Simulation summary

formula	space group	case	theory	surface energy referenced to the bulk and molecular H2 [J m-2]
(111)-oriented diamond-cubic germanium surface	Fd-3m	13.1 Å layer with hydrogen surface passivation	PET-OMat-S (machine-learned potential)	0.219